Compound & System & Method & Result \\
\hline
NiCp(NO) adsorbed on Al/Ni-terminated NiAl(110) & - & rev-vdW-DF2 & shortest Ni_ads–Ni_surf distance 2.44 Å; nearest surface Al distance from adsorbate Ni 2.52 Å; nearest surface Ni distance from adsorbate N 1.88 Å; nearest surface Al distance from adsorbate N 1.89 Å; nearest surface Al distance from adsorbate O 1.84 Å; longest Ni-C bond length in the adsorbate 2.17 Å \\
NiO(acac) adsorbed on Ni(111) & acac: acetylacetonate & rev-vdW-DF2 & shortest Ni_ads–Ni_surf distance 2.34 Å; nearest surface Ni distance from adsorbate C 2.01 Å; nearest surface Ni distance from adsorbate O 1.88 Å; longest C-C bond length in the adsorbate 1.51 Å; longest Ni-O bond length in the adsorbate 1.94 Å; longest C-O bond length in the adsorbate 1.36 Å \\